hydroxylated (101) face of α-cristobalite SiO2 with 4.9 OH nm⁻² present as single silanols, gain peak (mostly the bend of OH bonded to Al and Si) in the infrared difference spectrum (after less before, reacting groups only, field normal to the surface, 20 cm-1 line width) of the step O-SiMe3* + AlCl3 → O-AlCl2* + SiMe3Cl (earlier: SiMe3(NMe2) binds at O-H and loses NMe2 as HNMe2), 1.6 nm² per periodic cell by r²SCAN+rVV10 (remark: such values missed their lab check in r2SCAN+rVV10; the product may have lower forms) -> harmonic vibrational wavenumber ν̃ 1261 cm-1